* Cr₂Ta₂C₃ (C2/m), biaxial ε∥ = +3%, (010) plane: HISS calculated band gap 0.00 eV
* YTiPtPd (F-43m): DFT (PBEsol) (remark: without LO-TO splitting) ω_max(Γ) 201 cm-1
* Ga₂Al₃PBi₄ (R3m): PET-OMat-S (machine-learned potential) elastic modulus C44 21.03 GPa, polycrystalline Poisson's ratio ν (Hill average) 0.265, longitudinal sound velocity vl (polycrystalline) 3.497 km/s, vt (polycrystal) 1.977 km/s, Debye temperature from elastic constants 208.8 K
* TiTaZn₄ (P4/mmm): MACE-MPA-0 (machine-learned potential) G_VRH 61.84 GPa, VRH Young's modulus 159.4 GPa, elastic modulus C11 191.3 GPa, elastic modulus C12 91.02 GPa, elastic modulus C13 100.9 GPa, elastic modulus C33 166.2 GPa
* CsK₂AsO₄ (I-42m): r2SCAN+D4 me* 0.44 m0
* SrLiCu2 (R-3m): DFT (r2SCAN) ρ × λ parallel to the c axis 25.81 10⁻¹⁶ Ω m²
* ScZrRu₂ (I4/mmm): optB86b-vdW density of states N(E) averaged over approximately EF ± 0.4 eV 0.518 states/eV per atom
* AgCuZn₂ (P6₃/mmc): DFT (PBEsol) V/N 14.6 Å³ per atom
* Zn₃SeTe₂ (P-4m2): DFT (r2SCAN) calculated min. direct gap 1.531 eV
* AlB₂N₃ (P3m1), external pressure of 10 GPa: DFT (r2SCAN) calculated min. direct gap 4.847 eV
* CsInBr₂ (R-3m): DFT (PBEsol) K0 17 GPa
* Cs2Na2SeTe (P4mm): DFT (r2SCAN) calculated min. direct gap 2.648 eV